First-principles data

Hf₃Ru₂Ni in #123 / HSE06 (remark: without LO-TO splitting) / highest optical phonon frequency at Γ 210 1/cm
Sn₂Ge₃S₂Se₃ in #160 / r2SCAN+rVV10 / ΔH_f -0.30 eV/atom
trirutile MgBi₂O₆, (001)-plane biaxial strain: +1% / r²SCAN / lowest ω_opt(Γ) (< 0 if imaginary) 67.89 1/cm
Ag₂GeSSe₂ in #36 / PBEsol / volume 23.6 Å³ per atom
BeCd₄S₂Se₃ in #160 / PBEsol / directionally averaged hole effective mass (harmonic mean) 0.258 m0 / Voigt–Reuss–Hill shear modulus 9.88 GPa / Hill Young's modulus E_H 28.03 GPa / second-order elastic constant C11 63.41 GPa / second-order elastic constant C12 54.56 GPa
CsRbCdZn₂O₄ in #8 / HSE06 / density 5.668 g/cc / average nearest-neighbor distance ⟨d_NN⟩ 2.228 Å / a 14.24 Å / cell parameter along the b axis 3.437 Å / lattice constant c 6.543 Å / β (conventional cell) 105.9 degrees
Cs₂SbOF₅ in #107 / evGW0@r2SCAN / theoretical direct band gap 7.269 eV
hexagonal MoP / WC / mean density of states in a window of roughly ±0.2 eV centred on E_F 0.407 states/eV per atom / average band velocity magnitude at E_F 6.009 10⁵ m/s